DFT results

formula & symmetry & functional & remark & result \\
\hline
Ti₂InS & R3m, no. 160 & DFT-PBEsol & without LO-TO splitting & top zone-centre optical mode 427 1/cm \\
Be₃CdZn₂Se₆ & P3m1, no. 156 & DFT-PBEsol & - & incompressibility 67 GPa \\
TaAg & P4/mmm, no. 123 & DFT-r2SCAN & - & computed bandgap energy 0.0 eV \\
Cu₂RhAl₃ & Cmmm, no. 65 & BLYP & - & volume 14 A^3/atom \\